First-principles data

At the LAK on r2SCAN geometries level, an O atom (bonded to 1 In, 1 Ga and 1 Zn; 3.44 Å from the defect) at interstitial H (charge -1; as H on metal; nearest metals In at 1.8 Å, Ga at 3.0 Å, Ga at 3.0 Å, In at 3.0 Å and Zn at 3.1 Å) in a-InGaZnO4 at a low density of 4.75 g/cm³ (remark: such values missed their lab check; a learned potential made the glass; usually not the lowest form at this charge) shows a nuclear quadrupole coupling constant C_Q of ¹⁷O of 4.99 MHz.